First-principles data

A P interstitial defect in BiSbTe3 (P2/m) (ordered alloy, elemental reference states for all atomic chemical potentials) was studied in rev-vdW-DF2 with HSE06 band edges (remark: an unsure finite-size correction; a lower state may be missing; not checked against measurements), where its formation energy (E_F = E_g/2) equals 1.82 eV and its lowest-formation-energy charge state at midgap equals -1 e. Within HSE06, a Mo interstitial defect in ordered In0.25Al0.75As (P-43m) (ordered alloy, elemental reference states for all atomic chemical potentials) (remark: a lower state may be missing; a hybrid suits this metal reservoir poorly; not checked against measurements) is found to have a formation energy (E_F = E_g/2) of 3.19 eV, a lowest-formation-energy charge state at midgap of 1 e, an E_f(q = +2, E_F = E_VBM) of 1.64 eV, an E_f(q = +1, E_F = E_VBM) of 2.11 eV and an E_f(q = 0, E_F = E_VBM) of 3.19 eV. Within HSE06, a Pd substitutional on Mg in ordered Mg0.5Zn0.5Se (P-4m2) (ordered alloy, elemental reference states for all atomic chemical potentials) (remark: a hybrid suits this metal reservoir poorly; not checked against measurements) is found to have a formation energy (E_F = E_g/2) of 3.35 eV, a lowest-formation-energy charge state at midgap of 0.00 e, an E_f(q = +1, E_F = E_VBM) of 2.74 eV, an E_f(q = 0, E_F = E_VBM) of 3.35 eV and an E_f(q = -1, E_F = E_VBM) of 4.95 eV. Within rev-vdW-DF2 with HSE06 band edges, Co on Al's site in luzonite Ga3AlAs4 (P-43m) (an ordered alloy, with the pure elements as reservoirs) (remark: not checked against measurements) is found to have a formation energy (E_F = E_g/2) of 1.99 eV and a lowest-formation-energy charge state at midgap of -1 e. Within HSE06, a Mo interstitial defect in ordered Ga0.25Al0.75P (P-43m) (ordered alloy, elemental reference states for all atomic chemical potentials) (remark: a lower state may be missing; a hybrid suits this metal reservoir poorly; not checked against measurements) is found to have a formation energy (E_F = E_g/2) of 2.84 eV, a lowest-formation-energy charge state at midgap of 1 e, an E_f(q = +2, E_F = E_VBM) of 1.13 eV, an E_f(q = +1, E_F = E_VBM) of 1.69 eV and an E_f(q = 0, E_F = E_VBM) of 2.84 eV.